Computed values

| compound | theory | remark | ΔE_elec of reaction [eV] | free energy change of the reaction at 200 °C, 1 bar of each gas [eV] | free energy change of the reaction at 300 °C, 1 bar of each gas [eV] | free energy change of the reaction at 400 °C, 1 bar of each gas [eV] |
|---|---|---|---|---|---|---|
| reaction Ru(EtCp)2(g) + 31/2 O2(g) → Ru(s) + 14 CO2(g) + 6 H2(g) + 3 H2O(g) | rev-vdW-DF2 | this method missed its lab check, putting depositions too far uphill | -61.54 | -65.81 | -66.55 | -67.32 |
| overall reaction Mo(N(CH3)2)4(g) + 2 SiH3CH3(g) → MoSi2(s) + 4 CH3NCH2(g) + 5 H2(g) + 2 CH3(g) | RPBE//rev-vdW-DF2 | this method missed its lab check, putting depositions too far uphill | 5.04 | -1.10 | -2.17 | -3.25 |
| reaction 4 Zn(C2H5)2(g) + WOF4(g) → W(s) + 4 Zn(C2H5)F(g) + 7/2 C2H4(g) + CO(g) + 3 H2(g) | r²SCAN+rVV10//rev-vdW-DF2 | this method missed its lab check, putting depositions too far uphill | 5.83 | 0.81 | -0.07 | -0.94 |